When the reaction CH3N(CH3)NH* → N(CH3)2* + NH* on Hf/N-terminated HfN(100) is calculated with rev-vdW-DF2 (remark: not checked against measurements), the reaction energy at infinite separation of the adsorbed species is -1.00 eV.
We ran HSE06-D3(BJ)//r2SCAN+rVV10 on the reaction GaCl3(g) → GaCl2* + Cl* (dissociative adsorption; GaCl2 goes to the In atom and Cl to the N atom) at two bonded surface atoms (bare In and bare N) on clean InN (11-20) (1.40 nm² cell) (remark: not checked against measurements; other bonds change too) and found that its E(product) − E(separated reactants) is -2.11 eV.
We ran RPBE//rev-vdW-DF2 on the reaction Al(CH3CH(CH2)CH3)3* → Al(CH3CH(CH2)CH3)2* + CH3CH(CH2)CH3* on Al/Cu-terminated θ-CuAl2(101) (remark: this method puts whole depositions too far uphill) and found that its reaction energy at infinite separation of the adsorbed species is -0.77 eV.
We ran HSE06-D3(BJ)//r2SCAN+rVV10 with a CCSD(T) cluster correction on the etch step (*O)SiF3 + ClF3(g) → *OClF2 + SiF4(g) (ClF3 breaking the last Si-O back bond; once the site has reacted with 2 HF) on (101) face of low cristobalite (SiO2) bearing 4.9 F atoms per nm² (1.63 nm² cell) (remark: not checked against measurements; other bonds change too) and found that its energy of reaction for infinitely separated reactants and products is -0.12 eV and its reaction energy from separated reactants to adsorbed products is -0.36 eV.
When the reaction Si3H8(g) → SiH(SiH3)2* + H* (dissociative adsorption) at facing atoms of two dimer rows (bare Si and bare Si) on pristine Si(001)(2×1) (2.36 nm² cell) is calculated with RPBE//r2SCAN+rVV10 (remark: not checked against measurements; a state with two lone dangling bonds may have a lower, spin-polarized form), the E(product) − E(separated reactants) is -1.30 eV.
When SiH4* → SiH3* + H* on Cp-precovered Mo(110) (2.3 Cp/nm²) (1.75 nm² cell) is calculated with optB88-vdW//rev-vdW-DF2 (remark: not checked against measurements; an adsorbed state may be short-lived; it may split as it lands), the reaction energy at infinite separation of the adsorbed species is -0.45 eV.
We ran RPBE//rev-vdW-DF2 on *C2H5 → *CH3CH + *H over Ir(100) (remark: not checked against measurements) and found that its reaction energy at infinite separation of the adsorbed species is -0.37 eV.
When the reaction Si-O + HCl → Si-Cl + H-O of one molecule with one Si-O bond in a-Al2SiO5 (mean over 3 typical bonds) is calculated with r2SCAN+rVV10 (remark: this method missed its lab check on reaction energies; a learned potential made the glass; the search is unsure in glasses with a metal; many such bonds gave no path; at some sites it includes a lasting rearrangement of the glass), the reaction energy ΔE referenced to the isolated molecule and the bare glass, negative if favorable is 1.55 eV.
When Al–ligand bond cleavage on Al-terminated NiAl(100) (Al(N(CH3)2)F* → AlF* + N(CH3)2*) is calculated with optB88-vdW//rev-vdW-DF2 (remark: this method puts whole depositions too far uphill), the reaction energy at infinite separation of the adsorbed species is -0.14 eV.
When the reaction Si-CH3 + H2S → Si-SH + CH4 of one molecule with one Si-CH3 bond in a-SiC:H with 42 at.% H (modeled as Si40C44H60) (at one 1.85 Å bond picked for a low transition state, with the attacked Si bonded to 4 C, and the leaving C to 3 H and 1 Si at angles of 105°, 111° and 116° to the bond) is calculated with rev-vdW-DF2 on r2SCAN+rVV10 geometries (remark: the same calculation in r2SCAN+rVV10 missed its lab check on reaction energies; the glass is a bond-switching model), the reaction energy (relative to the gas-phase molecule and pristine glass, by-product in the gas phase, negative if exothermic) is -0.71 eV.
When the decomposition of adsorbed Al(N(CH3)2)(Me-amd) to adsorbed Al(Me-amd) and adsorbed N(CH3)2 on the Al/Ru-terminated (110) surface of RuAl (Me-amd: N,N'-dimethylacetamidinate) is calculated with RPBE//rev-vdW-DF2 (remark: this method puts whole depositions too far uphill), the reaction energy at infinite separation of the adsorbed species is 0.31 eV.
When dissociation of adsorbed AlH2Br into AlH2* and Br* on Al-terminated ZrAl3(110) (D0₂₃ structure) is calculated with r2SCAN+rVV10//rev-vdW-DF2 (remark: this method puts whole depositions too far uphill), the reaction energy at infinite separation of the adsorbed species is 0.15 eV.
When the ligand transfer F* + Al(C2H5)3 → C2H5* + AlF(C2H5)2, which hands C2H5 to a top Zr atom (originally bonded to 6 F) on (100) crystal plane of beta-phase ZrF4, as a surface (1.54 nm² cell) is calculated with rev-vdW-DF2//r2SCAN+rVV10 (remark: not checked against measurements; the product has a lower form), the reaction energy at infinite separation of both reactants and products is 0.67 eV and the E_des of the gaseous product is 2.05 eV.
When the reaction Al(CH3CH(CH2)CH3)2(iPr-amd)* → Al(CH3CH(CH2)CH3)(iPr-amd)* + CH3CH(CH2)CH3* on Al/Cu-terminated η2-CuAl(001) (axes b < c < a) (iPr-amd: N,N'-diisopropylacetamidinate) is calculated with RPBE//rev-vdW-DF2 (remark: this method puts whole depositions too far uphill), the reaction energy at infinite separation of the adsorbed species is -1.18 eV.
When the etch step (*F)(*PH)GaF2 → the surface without it + GaF3(g) (GaF3 leaving; once the site has reacted with 3 HF) on bare GaP(110) (1.25 nm² cell) is calculated with rev-vdW-DF2//r2SCAN+rVV10 (remark: not checked against measurements), the overall reaction energy to the desorbed products is 1.87 eV and the E_des of the gaseous product is 1.83 eV.
When O elimination from adsorbed CH3C(O)CHC(CH2)O to adsorbed CH3C(O)CHCCH2 on Si-terminated IrSi(011) (lattice axes b < a < c) carrying 15.3 preadsorbed Si/nm² (1.57 nm² cell) is calculated with rev-vdW-DF2 (remark: not checked against measurements; the surface itself rearranges; an adsorbed state may be short-lived; the layer is metastable), the reaction energy at infinite separation of the adsorbed species is -0.96 eV.
When the etch step F2(g) → F (on 1 Cu) + F (on 3 Cu), with the surface's Cu-Cu and Cu-Cu formed, and Cu-Cu and Cu-Cu parted (F2 breaking its F-F bond) on bare (111)-oriented Cu2O substrate (1.24 nm² cell) is calculated with RPBE//r2SCAN+rVV10 (remark: not checked against measurements; a state is metallic, and so sensitive to the k-mesh; the surface is metastable, as it has a lower form), the energy change on forming the product from the separated reactants is -4.58 eV.
We ran r2SCAN+rVV10//rev-vdW-DF2 on *CHNH2 → *CNH2 + *H over Pt(111) (remark: not checked against measurements) and found that its reaction energy at infinite separation of the adsorbed species is -0.45 eV.
When *CHCF2 → *CCF2 + *H over Rh(100) is calculated with rev-vdW-DF2 (remark: not checked against measurements), the reaction energy at infinite separation of the adsorbed species is -0.46 eV.
We ran optB88-vdW//rev-vdW-DF2 on Si3H8* ⟶ SiH3SiH2* + SiH3* on Ni/Si-terminated NiSi(111) with a Cp areal density of 1.9 per nm² (1.54 nm² cell) (remark: not checked against measurements) and found that its reaction energy at infinite separation of the adsorbed species is -1.54 eV.
When the reaction Mo((CH3)3CN)(N(CH3)2)2* → Mo(N(CH3)2)2* + (CH3)3CN* on Mo/Si-terminated tetragonal MoSi2(110) is calculated with r2SCAN+rVV10//rev-vdW-DF2 (remark: this method puts whole depositions too far uphill), the reaction energy at infinite separation of the adsorbed species is -0.66 eV.
When the reaction AlH2(Me-amd)* → AlH2* + Me-amd* on Cu(111) (Me-amd: N,N'-dimethylacetamidinate) is calculated with r2SCAN+rVV10//rev-vdW-DF2 (remark: this method puts whole depositions too far uphill), the reaction energy at infinite separation of the adsorbed species is 0.59 eV.
We ran optB88-vdW//rev-vdW-DF2 on dissociation of adsorbed Si2H6 into SiH3SiH2* and H* on Si-terminated Mo3Si(110) bearing 3.7 PF3 per nm² (1.35 nm² cell) (remark: not checked against measurements; the layer rearranges into a higher form than its reference, and a lower one may exist) and found that its reaction energy at infinite separation of the adsorbed species is -0.39 eV.
We ran RPBE//rev-vdW-DF2 on the reaction Hf(N(CH3)2)2(Cp)* → Hf(N(CH3)2)(Cp)* + N(CH3)2* on Si-terminated HfSi(210) (axes b < c < a) (remark: this method puts whole depositions too far uphill) and found that its reaction energy at infinite separation of the adsorbed species is 0.01 eV.